According to a learned potential (on structures that it relaxed and DFT didn't), TaOsSi [Pnma] (ion: Cu, by: interstitial, directions: 1) has a migration barrier for interstitial Cu, by a learned potential of 1.55 eV.
At the a learned potential (on structures that it relaxed and DFT didn't) level, Zr3AlC2 MAX phase (ion: Cu, by: interstitial, directions: 1) shows a migration barrier for interstitial Cu, by a learned potential of 0.53 eV.